Calculations on Ir2ZnAl [Fm-3m] with r²SCAN yield an a-axis lattice constant of 5.991 Å, a ρ_calc of 14.72 g cm⁻³ and an average nearest-neighbour interatomic distance of 2.594 Å.
With r²SCAN, we obtain for RhAsSe [P213] (-1.5% biaxial strain in the (111) plane) an a-axis lattice constant of 5.932 Å, a ρ_calc of 8.173 g cm⁻³, an average nearest-neighbour interatomic distance of 2.426 Å, a minimum distance from Se to its nearest neighbors of 2.417 Å, a maximum distance from Se to its first-shell neighbors of 2.516 Å and a strain component in the direction normal to (111) of 1.136 %. Experimentally, unstrained RhAsSe (pyrite-type derivative) has a density of 8.16 g/cm³ (298 K, X-ray density).
Calculations on Bi2Sb2S3Te3 [R-3m] with r2SCAN+D3(BJ) yield an a-axis lattice constant of 4.147 Å, a c lattice constant of 58.86 Å, a ρ_calc of 6.482 g cm⁻³ and an average nearest-neighbour interatomic distance of 2.900 Å.
With r²SCAN, we obtain for Rb2KTcO4 [I-4] an a-axis lattice constant of 6.396 Å, a c lattice constant of 7.862 Å, a ρ_calc of 3.841 g cm⁻³, an average nearest-neighbour interatomic distance of 2.168 Å, a minimum distance from Rb to its nearest neighbors of 2.789 Å and a maximum distance from Rb to its first-shell neighbors of 2.871 Å.
With r²SCAN, we obtain for ZrAgGa2 [P4/mmm] an a-axis lattice constant of 4.213 Å, a c lattice constant of 3.946 Å, a ρ_calc of 8.028 g cm⁻³ and an average nearest-neighbour interatomic distance of 2.886 Å.
Calculations on WTiSi3C5 [P3m1, no. 156] (-2.4% uniaxial deformation along [11-20]) with r²SCAN yield an a-axis lattice constant of 3.130 Å, a c lattice constant of 13.51 Å and a ρ_calc of 5.539 g cm⁻³.
With r²SCAN, we obtain for B4PAsSb2 [Amm2] an a-axis lattice constant of 3.498 Å, a b lattice parameter of 6.996 Å, a c lattice constant of 9.980 Å, a ρ_calc of 5.338 g cm⁻³, an average nearest-neighbour interatomic distance of 2.088 Å and a minimum distance from Sb to its nearest neighbors of 2.208 Å.
With rVV10, we obtain for TiZr2S2Se4 [C2/m, no. 12] an a-axis lattice constant of 13.64 Å, a b lattice parameter of 3.711 Å, a c lattice constant of 8.811 Å, a ρ_calc of 4.708 g cm⁻³, an average nearest-neighbour interatomic distance of 2.592 Å and a conventional-cell β of 105.1 degrees.
Calculations on Al2Se3 [Cc] with HSE yield an a-axis lattice constant of 11.86 Å, a b lattice parameter of 6.792 Å, a c lattice constant of 7.383 Å, a ρ_calc of 3.794 g cm⁻³, an average nearest-neighbour interatomic distance of 2.360 Å and a conventional-cell β of 121.1 degrees. Experimentally, Al2Se3 (Cc) has a density of 3.91 g/cm³ (monoclinic).
With r²SCAN, we obtain for TaMnCoAl [F-43m, no. 216] (under an applied pressure of 1.5 GPa) an a-axis lattice constant of 5.888 Å, a ρ_calc of 10.47 g cm⁻³, an average nearest-neighbour interatomic distance of 2.549 Å, a minimum distance from Co to its nearest neighbors of 2.549 Å, a maximum distance from Co to its first-shell neighbors of 2.549 Å and a volume change of -0.646 %.
Calculations on CaCuPtSi2 [I-4m2, no. 119] (under biaxial strain of +1.2% in the (001) plane) with r²SCAN yield an a-axis lattice constant of 4.163 Å, a c lattice constant of 9.785 Å, a ρ_calc of 6.951 g cm⁻³, an average nearest-neighbour interatomic distance of 2.563 Å, a minimum distance from Si to its nearest neighbors of 2.391 Å and a maximum distance from Si to its first-shell neighbors of 2.428 Å.
With r²SCAN, we obtain for TiMo7 [P4/mmm, no. 123] an a-axis lattice constant of 4.448 Å, a c lattice constant of 6.309 Å, a ρ_calc of 9.573 g cm⁻³ and an average nearest-neighbour interatomic distance of 2.724 Å.